Sb2SeTe2 [R3m, No. 160], free-standing 2D crystal, N = 2 layers | DFT-LDA (remark: doubtful) | CBM depth below vacuum: 5.2 eV
Zr2Au [I4/mmm, No. 139], substitutional cadmium impurity at the gold site (Cd_Au), 1/9 substitution | DFT (PBE) | unit-cell edge length a: 3.305 Å | lattice parameter c: 11.77 Å | average distance from the impurity site to the 12 nearest atoms: 3.087 Å | lattice volume change on a per-atom basis: 0.503 %
TaNbP2 [Imm2], (010) surface, 5.0 Å film | PET-OMat-S+D3(BJ) (machine-learned potential) | specific surface energy: 3.4 J/m^2
CoSn2 [I4/mcm, No. 140], substitutional bismuth impurity at the tin site (Bi_Sn), 1/16 substitution | DFT (PBEsol) | substitution energy: 0.7 eV
NaHFCl [R3m, No. 160], (11-20) facet, film 4.1 angstroms in thickness | PW91 | ionization potential (IP): 7.4 eV
Ti4Ga3Al [Pmmm], Sn substituting for Ga (site 1 of 3), 1 in 12 | DFT (PBE) (remark: doubtful: it includes the strain energy of another functional's geometry) | substitution energy: 0.8 eV
KScBr4 [Cmmm] | DFT (PBE) | unit-cell edge length a: 10.12 Å | cell parameter along the b axis: 10.63 Å | lattice parameter c: 4.127 Å | density ρ: 3.019 g/cm^3 | mean NN distance: 2.747 Å | shortest nearest-neighbor distance: 2.594 Å
RuCoAl2 [P4/mmm, No. 123], (110) facet, film 6.2 angstroms in thickness | DFT (r2SCAN) | work function φ: 4.8 eV
SrAg2Sn2 [I4/mmm, No. 139], (100) facet, film 9.2 angstroms in thickness | vdW-DF2 (remark: doubtful) | electronic density of states near the Fermi level (within about 0.2 eV): 0.522 states/eV per atom
Si5GeN8 [Cc, No. 9], substitutional boron impurity at the silicon site (B_Si) (site 2 of 5), 1/10 substitution | DFT (r2SCAN) | total spin magnetic moment of the cell: 1 Bohr magnetons | maximum spin magnetic moment on a single atom: 0.354 Bohr magnetons
BiSb3Te6, neutral antimony antisite on the tellurium site (Sb_Te) (site 4 of 6) in a sheet, 20 atoms per supercell | PBE+D3 (remark: doubtful) | total spin magnetic moment of the cell: 0.292 Bohr magnetons | maximum spin magnetic moment on a single atom: 0.086 Bohr magnetons
rhombohedral SbI3, free-standing 2D crystal, N = 2 layers | rev-vdW-DF2 | CBM depth below vacuum: 4.2 eV
B33 ZrNi [Cmcm, No. 63], (001) facet, film 4.1 angstroms in thickness | PW91 | electronic density of states near the Fermi level (within about 0.2 eV): 1.062 states/eV per atom
B1 ZrN, (001) facet, film 9.1 angstroms in thickness | DFT (r2SCAN) | electronic density of states near the Fermi level (within about 0.2 eV): 0.470 states/eV per atom
MnFe3 [C2/m], (010) surface, 4.8 Å film | MEAM (force field) | specific surface energy: 2.1 J/m^2
In2Ga [Fmmm], (010) surface, 11.9 Å film | PW91 (remark: doubtful) | electronic density of states near the Fermi level (within about 0.2 eV): 0.482 states/eV per atom